First-principles data

the gas-phase reaction WO(OEt)4 → WO(OEt)3 + OEt by a collision-limit estimate on ωB97M-V//PBE0-D3(BJ) (remark: not checked against measurements; unsure, as CCSD(T) disagrees) -> log10 of the upper-bound first-order rate constant (s⁻¹) in the high-pressure limit at 200 °C -17.8, log10 of the upper-bound first-order rate constant (s⁻¹) in the high-pressure limit at 300 °C -11.1, log10 of the upper-bound first-order rate constant (s⁻¹) in the high-pressure limit at 400 °C -6.3
amorphous In-Ga-Zn-O (In:Ga:Zn = 2:1:2), 11 O atoms (those within 4 Å of the defect) at interstitial H (charge -1; as H on metal; nearest metals Zn at 1.6 Å, In at 2.1 Å, Zn at 2.5 Å, Ga at 2.5 Å and Zn at 3.2 Å) by r²SCAN (remark: not checked against measurements; a learned potential made the glass; usually not the lowest form at this charge; includes a lasting rearrangement of the glass; without the cell's charged background, about 0.2 eV higher per unit of positive charge) -> average O 1s XPS binding-energy shift (initial-state approximation, referenced to the same atoms without the defect) -0.16 eV